Task: estimate the HSE12 result for an As atom occupying a S lattice site (site 3 of 3) in hexagonal AlLa₃MgS₇ (#173) (1 in 14).
Answer: computed HOMO-LUMO energy gap ΔE_HL 1.529 eV, M_tot per cell 1 μB and maximum local spin moment 0.395 μB